Compound; Space group; Method; Magnetization M [Bohr magnetons per atom]
Cr6B; P4/mmm; r²SCAN; 0.4